trigonal Pd₂AuCuSn₄ in P3̄m1, no. 164 by HSE06 hybrid DFT → ΔHf -0.37 eV atom⁻¹
MgNi6As4 in P-6m2 by r2SCAN meta-GGA (remark: doubtful: it includes the strain energy of another functional's geometry) → ΔHf -0.30 eV atom⁻¹
Co3Al3Si in R-3m by HISS → K0 180 GPa
NbS2 in P63/mmc, -1% uniaxial strain along [11-20] by HSE06+D3(BJ) → calculated energy gap 0.00 eV [experiment: unstrained NbS2 (phase not stated): band gap 0 eV (a metal, no gap)]